Calculated properties

With r2SCAN, we obtain for the (011) surface of Sr2BeO3 (Cmce) a surface energy of 0.79 J/m2.

Calculations on the (100) cubic SrLa2O4 surface (#227) with r2SCAN yield a surface energy of 0.83 J/m2.